Simulation summary

DFT-r2SCAN gives AgMg4Pt (space group C2/m) a g(E_F) of 0.28 per eV per atom.

r2SCAN+rVV10 gives Sb2TeS2 (space group R3m) an electric field gradient V_zz at Te of 3.63 ×10²¹ V/m² and a Te quadrupolar asymmetry parameter η_Q of 0.00.